formula & space group & method & density [g/cm³] & mean distance to the nearest neighbour [Å] & lattice constant a [Å] & lattice constant c [Å] & mean distance from Co to its 7 nearest neighbours [Å] & mean distance from Mn to its 7 nearest neighbours [Å] \\
\hline
La4Mn3Co5Ge4 & R3m & LDA & 7.706 & 2.414 & 8.169 & 14.60 & 2.447 & 2.436 \\